Mn5Te6 (R-3, no. 148) was studied in PET-OMat-S (machine-learned potential), where its ΔE_f equals -0.2 eV/atom.

Within PET-OMat-S (machine-learned potential), Sc4Co2Au (R-3m, no. 166) is found to have a ΔE_f of -0.4 eV/atom.

Within r²SCAN+D3(BJ)-ATM, ordered Mg0.4Cd0.4Zn0.2S (Imm2, no. 44) is found to have a ΔE_f of -1.2 eV/atom.

Within HSE06 hybrid DFT, Pd6BC (P312, no. 149) (remark: doubtful: it includes the strain energy of another functional's geometry) is found to have a ΔE_f of -0.1 eV/atom.

Within DFT (PBEsol), PtAg3 (Pm-3m, no. 221) is found to have a ΔE_f of 0.0 eV/atom.

Within DFT-LDA, Sc4SbTe3 (I4/mmm, no. 139) (remark: doubtful: it includes the strain energy of another functional's geometry) is found to have a ΔE_f of -1.2 eV/atom.

Within SCAN, CoS2 (Pa-3, no. 205) (remark: doubtful: it includes the strain energy of another functional's geometry) is found to have a ΔE_f of -0.6 eV/atom. Experiment gives it a formation enthalpy of -153.1 kJ/mol (cubic, 298 K).

Within DFT (PBEsol), LaAlTa2O8 (P2, no. 3) is found to have a ΔE_f of -3.1 eV/atom.